Calculated properties

Compound; Space group; System; Method; Remark; Result
calcium zirconium antimonide (CaZrSb2); R3m, #160; -; MACE-MPA-0 (machine-learned potential); -; cell volume per atom 29 Å³ per atom
Sc-Zr-In compound Sc2ZrIn; Pmmm, #47; -; hybrid DFT (HSE06); -; Fermi-surface average of vF 2.918 10⁵ m/s
Gd-Y-Ir-Ga compound Gd3YIr6Ga2; R3m, #160; -; DFT (PBEsol); -; cell volume per atom 18 Å³ per atom
ordered In1.5Ga0.5Ge2O7; R-3m, #166; -; DFT (r2SCAN); doubtful: the cell and its end members may not have kept one structure; formation energy referenced to the Fd-3m phases of In2Ge2O7 and Ga2Ge2O7 -6.321 meV atom⁻¹
Hf-Pt-Ni compound HfPt2Ni; I4/mmm, #139; -; SevenNet-l3i5 (machine-learned potential); -; cell volume per atom 16 Å³ per atom
zirconium molybdenum nitride (ZrMoN2); P312, #149; -; r²SCAN-L; -; DOS within ~0.4 eV of EF 0.342 states/eV per atom
YAu2In2; I4/mmm; -; vdW-DF3-opt2; -; DOS within ~0.2 eV of EF 0.472 states/eV per atom
Mg-La-Cu compound MgLaCu2; Fm-3m, #225; -; optB88-vdW; without LO-TO splitting; highest phonon wavenumber at q = 0 (without LO–TO splitting) 199 cm⁻¹
PtTl2Br5Cl; I4mm, #107; -; DFT (r2SCAN); -; "⟨ε∞⟩ 4.762; orientationally averaged refractive index in the long-wavelength limit 2.182"
ordered Cs0.5Rb0.5NaTiO3; Amm2, #38; +3.6% uniaxial strain along [100]; DFT (PBEsol); without LO-TO splitting; highest phonon wavenumber at q = 0 (without LO–TO splitting) 806 cm⁻¹
MnAgZnIn; P4mm; -; hybrid DFT (HSE06); doubtful: it relaxed to a cell whose proportions differ from the given one's by over 8%; lowest ω_opt(Γ) (< 0 if imaginary) 69.75 cm⁻¹
AlNaSiSe4; I-4, #82; -; PET-OMat-S (machine-learned potential); without LO-TO splitting; highest phonon wavenumber at q = 0 (without LO–TO splitting) 402 cm⁻¹